DFT results

DFT (PBEsol) predicts that a (11-20) film of TiVC$_2$ (slab thickness of about 7 Å, indexed in the ordered cell, V atoms nearest the surface replaced with Cr) has a D(E) averaged from about 0.2 eV below to about 0.2 eV above E$_F$ of 0.427 states/eV per atom, a spin polarization near E$_F$ of 49.74 % and a largest local spin magnetic moment μ$_{spin}$ of 1.660 μB. PBEsol+D3(BJ) predicts that the (010) surface plane of Mg$_2$GeSiO$_6$ [P2$_1$/c] (film thickness 10.1 Å) has an ionisation energy of 6.16 eV. DFT (PBEsol) predicts that the (101) surface of BaAl2Te4 [P4/nbm] (7.8 Å film) has an EA of 3.50 eV. DFT (PBEsol) gives the $\mathrm{S_{N}}$ defect (next to 6 Ti) in Ti$_5$Hf$_2$C$_2$N$_5$ [P-1] (substitution level 1/10) a substitution energy E$_{sub}$ of 1.94 eV. r2SCAN meta-GGA gives Pb substituting for Hg in β-HgS [F-43m] (1 in 16) a substitution energy E$_{sub}$ of -0.30 eV. r2SCAN+SOC predicts that the (10-10) surface plane of Zr$_3$PtPd$_2$Al$_3$ [P-62m] (film thickness 6.0 Å) has a D(E) averaged from about 0.2 eV below to about 0.2 eV above E$_F$ of 0.658 states/eV per atom. BEEF-vdW gives the (100) surface plane of TiMnSb [Pnma] (film thickness 13.4 Å) (remark: doubtful) a magnetic moment of 0.61 μB/atom. mBEEF gives the $\mathrm{Cd_{Sn}}$ defect in Zr$_4$NiSn [P4/mcc] (substitution level 1/4) (remark: doubtful: it includes the strain energy of another functional's geometry) a substitution energy E$_{sub}$ of 1.32 eV. r2SCAN meta-GGA gives the $\mathrm{Ta_{Zr}}$ defect in CaZrCu$_2$ [P4/mmm] (substitution level 1/8) a substitution energy E$_{sub}$ of 1.02 eV. DFT-LDA gives Nb$_6$AgHg$_3$ [Amm2] (remark: doubtful: it includes the strain energy of another functional's geometry) a formation energy of 0.06 eV atom⁻¹. r2SCAN meta-GGA gives the $\mathrm{Zn_{Al}}$ defect in GaAl$_2$P$_2$Sb [I-4m2] (substitution level 1/10) a cell parameter a of 3.987 angstrom, a lattice parameter c of 17.40 angstrom, an average distance from the dopant site to its 4 nearest neighbors of 2.497 angstrom and a volume change per atom of -0.527 %. MACE-MPA-0 (machine-learned potential) gives a neutral Zn-on-Ni antisite (site 3 of 5) in NbNi14Zn [P4/mmm] (32-atom cell, from the pure elements) a formation energy of -0.42 eV.